RPBE on rescaled r2SCAN geometries predicts that an added chlorine atom in amorphous Ru80P20 (single cell, most stable site, Ru neighbors at 2.30, 2.30, 2.37, 2.37, 2.59, 2.93 Å, ZPE not included) (remark: not checked against measurements; a learned potential made the glass) has an E_sol (most stable site, per atom, vs. Cl2 gas) of 2.36 eV.
HISS gives a Ga vacancy near the interface between Al2SiO5 and GaN(0001) (6.1 Å into GaN from interface 1, Ga-polarity (0001) face of GaN touching Al2SiO5, 4 bonds to N) (remark: one site in one model; the defect moves or rebonds away from this site; not converged with the cell's size; an unsure charge correction; the same calculation in HSE06 missed its lab check) a thermodynamic charge transition level ε(+4/+3) referenced to the GaN valence band maximum of 0.56 eV.